{"compound": "monoclinic hafnium oxide", "space_group": "P2₁/c", "system": "P incorporated on the O sublattice (PO), at the O site with 3 Hf neighbors (average distance 2.08 Å), spin moment 0 μB in the +5 charge state and 1 μB in the +4 charge state, with the +4 charge state in a metastable structure", "method": "DD-r²SCAN", "remark": "it has rearranged away from the named sites; one charge is never the lowest (negative U); the host also self-traps holes; such values missed their lab check", "vertical photoluminescence energy for hole capture at charge +4 [eV]": 0.85, "vertical excitation energy from the VBM to the defect level, initial charge state +5 [eV]": 4.89}